crystal  symmetry  case  theory  remark  result
Ga2 Mg4 Sr1 (001) surface  #65  top layer half a layer of SrMg2, then Mg2Ga2  DFT-r2SCAN  -  surface energy per unit area 0.93 J m-2
ordered Hf0.5Zr0.5O2  #7  Sc–Si complex (Sc(Hf)–Si(Hf)), modeled as an ordered alloy  DFT-HSE06  the host may rearrange around Sc_Hf–Si_Hf(+1)  spin magnetic moment in the +1 charge state 2 μ_B
CdI2-type TiCl2  P-3m1  (0001) surface, ending in Cl over Ti, from the bulk band edges  r²SCAN+U+rVV10  -  EA 3.19 eV
Al1 La3 O6  #36  O monovacancy (V(O)), 8b position, fractional coordinates 0.16, 0.01, 0.27, optimal growth conditions for forming the defect  r²SCAN with HSE06 band edges  -  formation energy in the +2 charge state with the Fermi level at the valence band maximum -6.63 eV; formation energy in the +1 charge state with the Fermi level at the valence band maximum -3.20 eV; formation energy in the 0 charge state with the Fermi level at the valence band maximum 1.44 eV; formation energy in the -1 charge state with the Fermi level at the valence band maximum 6.72 eV; formation energy in the -2 charge state with the Fermi level at the valence band maximum 12.12 eV
Ba2 O10 P2 U1 (01-1) surface  #2  top layer O, then 2 O, from the bulk band edges  DFT-r2SCAN  -  EA 4.36 eV
Ge1 In1 Te3 (10-14) surface  #148  top layer Te, then InTe and Ge, from the bulk band edges  DFT-HSE06  -  EA 4.52 eV
KO3  I4/mcm  (110) surface, ending in half a plane of K over O, from the bulk band edges  DFT-r2SCAN  -  EA 2.61 eV
Co1 Ga1 V6 (111) surface  #200  top layer half a layer of Ga, then 3 V  DFT-r2SCAN  -  scalar surface stress ½ Tr f (positive if tensile) 2.2 N/m
Bi1 S4 Sc6 (001) surface  #63  top layer half a layer of Sc, then S, Sc, S and Sc  DFT-r2SCAN  -  displacement of surface scandium atoms away from the middle of the slab -0.34 Å
Sr2AlGeP  P21/m  O on P's site  r²SCAN+rVV10 with HSE06 band edges  -  (1+/0) level relative to the valence band maximum 0.67 eV; (1+/0) level's depth below the conduction band minimum 0.02 eV
wurtzite ZnO  #186  N–vacancy complex (N(O)–V(O))  DFT-HSE06  -  pair binding energy ((N(O)-V(O))^{2+} formed from N(O)^{0} + V(O)^{2+}, energy released on pairing) 0.24 eV; pair binding energy ((N(O)-V(O))^{1+} formed from N(O)^{1-} + V(O)^{2+}, energy released on pairing) 1.09 eV; pair binding energy ((N(O)-V(O))^{1-} formed from N(O)^{1-} + V(O)^{0}, energy released on pairing) 0.10 eV
O6 Re1 Sr2 Tm1 (110) surface  #225  top layer 2 O, then Sr2TmReO2  DFT-r2SCAN  -  surface energy per unit area 1.36 J m-2
Ti3P-type Ta3Si (100) surface  -  top layer Ta, then Si and Ta  DFT-r2SCAN  -  scalar surface stress ½ Tr f (positive if tensile) 2.0 N/m
Cd0.5Mg0.5SiAs2  #122  disordered solid solution  DFT-r2SCAN  -  ΔE_mix -0.6 meV atom⁻¹; interaction parameter Ω -0.010 eV per shared site; ρ 4.32 g/cm3; relative volume deviation from Vegard's law 0.0 %
Ge3N4  I-43d  (310) surface, ending in Ge over 2 Ge, from the bulk band edges  DFT-HSE06  -  valence band maximum below the vacuum level 6.18 eV
SrEr2O4  Pnma  (001) surface, ending in O over O and Sr, from the bulk band edges  DFT-HSE06  4f levels left out  valence band maximum below the vacuum level 6.30 eV
YAlO3 perovskite  -  Mg incorporated on the Y sublattice (Mg(Y)), in the growth limit that most favours this defect  r²SCAN with HSE06 band edges  -  formation energy in the +1 charge state with the Fermi level at the valence band maximum 1.90 eV; formation energy in the 0 charge state with the Fermi level at the valence band maximum 2.35 eV; formation energy in the -1 charge state with the Fermi level at the valence band maximum 3.47 eV
monoclinic KYW2O8 (22-1) surface  -  top layer O, then KWO, from the bulk band edges  DFT-HSE06  -  EA 2.76 eV
MnAlSi  I4mm  Si vacancy  r²SCAN with HSE06 band edges  further charges may be stable  unpaired-spin count for q = -3 1; unpaired-spin count for q = -4 0.00
ordered InSb0.5P0.5 (110) surface  #122  top layer In, then SbP, from the bulk band edges  r²SCAN+rVV10  -  valence band maximum below the vacuum level 4.98 eV
ordered Mg0.75Hg0.25Se  #215  Al incorporated on the Mg sublattice (Al(Mg)), in the growth limit that most favours this defect  r²SCAN+rVV10 with HSE06 band edges  -  formation energy in the +1 charge state with the Fermi level at the valence band maximum -1.40 eV; formation energy in the 0 charge state with the Fermi level at the valence band maximum 0.90 eV; formation energy in the -1 charge state with the Fermi level at the valence band maximum 3.81 eV
Ba2 Mn1 O6 Te1 (111) surface  #225  top layer half a layer of Mn, then BaO3  r²SCAN+U  -  site-projected magnetic moment of the outermost Mn atoms 3.76 μ_B
double perovskite Sr2YTaO6  -  Zr incorporated on the Y sublattice (Zr(Y)), in the growth limit that most favours this defect  r²SCAN with HSE06 band edges  -  formation energy in the +1 charge state with the Fermi level at the valence band maximum -4.30 eV; formation energy in the -1 charge state with the Fermi level at the valence band maximum 6.15 eV; formation energy in the -2 charge state with the Fermi level at the valence band maximum 12.27 eV
ordered Fe3Ge0.5Si0.5 (101) surface  #123  top layer half a layer of Fe, then 2 Fe and GeSi  DFT-r2SCAN  -  surface energy per unit area 2.23 J m-2